With B2GP-PLYP-D3(BJ)//ωB97X-D3(BJ), we obtain for the gas-phase dissociative ionization e⁻ + Cr(CO)5(CNMe) → Cr(CO)5 + CNMe⁺ + 2 e⁻ (CNMe: methyl isocyanide) (remark: this method's mean absolute error is over its lab check's limit) a thermodynamic threshold (T = 0 K) of 13.55 eV. Calculations on the gas-phase ion-pair formation e⁻ + NiH(dmamp) → Ni(dmamp)⁺ + H⁻ + e⁻ (dmamp: 1-dimethylamino-2-methyl-2-propoxo) with PBE0-D3(BJ)//ωB97X-D3(BJ) (remark: not checked against measurements) yield a thermodynamic threshold (T = 0 K) of 8.42 eV. With B2GP-PLYP-D3(BJ)//ωB97X-D3(BJ), we obtain for the gas-phase ion-pair formation e⁻ + Hf(NH2)2(NMe2) → Hf(NH2)2⁻ + NMe2⁺ (rearranged) + e⁻ (remark: not checked against measurements) a thermodynamic threshold (T = 0 K) of 9.52 eV. With B2GP-PLYP-D3(BJ)//ωB97X-D3(BJ), we obtain for the gas-phase dissociative ionization e⁻ + W(CO)5(thf) → W(CO)5⁺ + THF + 2 e⁻ (thf: tetrahydrofuran) (remark: not checked against measurements) a thermodynamic threshold (T = 0 K) of 9.84 eV. With r2SCAN-D4//ωB97X-D3(BJ), we obtain for the gas-phase dissociative electron attachment e⁻ + Ti(OMe)4(NHMe2) → Ti(OMe)3(NHMe2)⁻ + OCH3 (remark: not checked against measurements; a ground state's spin is unsure) a thermodynamic threshold (T = 0 K) of 4.31 eV. Calculations on the gas-phase dissociative electron attachment e⁻ + SiCl3(StBu) → SiCl3⁻ + StBu with CCSD(T)//ωB97X-D3(BJ) (remark: not checked against measurements) yield a thermodynamic threshold (T = 0 K) of 0.86 eV. Calculations on the gas-phase dissociative electron attachment e⁻ + Co(CO)2(NO)(SMe2) → Co(CO)2(SMe2)⁻ + NO with r2SCAN-D4//ωB97X-D3(BJ) (remark: not checked against measurements; the double hybrid and the other functionals disagree) yield a thermodynamic threshold (T = 0 K) of 1.20 eV. Calculations on the gas-phase dissociative ionization e⁻ + MoCp(NO) → Mo(NO) + Cp⁺ + 2 e⁻ with CCSD(T)//ωB97X-D3(BJ) (remark: not checked against measurements; some of this molecule's thresholds have a large triples correction; a ground state's spin is unsure) yield a thermodynamic threshold (T = 0 K) of 12.20 eV. With B2GP-PLYP-D3(BJ)//ωB97X-D3(BJ), we obtain for the gas-phase dissociative electron attachment e⁻ + Hf(OMe)4(py) → Hf(OMe)3(py)⁻ (rearranged) + OCH3 (py: pyridine) (remark: not checked against measurements) a thermodynamic threshold (T = 0 K) of 3.62 eV. Calculations on the appearance of Br⁺ from gaseous MnBr(CO)3 under electron impact (co-products: Mn(CO)3 + 2 e⁻) with CCSD(T)//ωB97X-D3(BJ) (remark: not checked against measurements; some of this molecule's thresholds have a large triples correction; spin-contaminated) yield a thermodynamic threshold (T = 0 K) of 15.66 eV. Calculations on the gas-phase dissociative electron attachment e⁻ + SnCl2(NEtMe) → SnCl2⁻ + NEtMe with CCSD(T)//ωB97X-D3(BJ) (remark: not checked against measurements) yield a thermodynamic threshold (T = 0 K) of -0.51 eV. With CCSD(T)//ωB97X-D3(BJ), we obtain for the gas-phase ion-pair formation e⁻ + PCl2(NEt2) → PCl2⁻ + NEt2⁺ (rearranged) + e⁻ (remark: not checked against measurements) a thermodynamic threshold (T = 0 K) of 6.64 eV.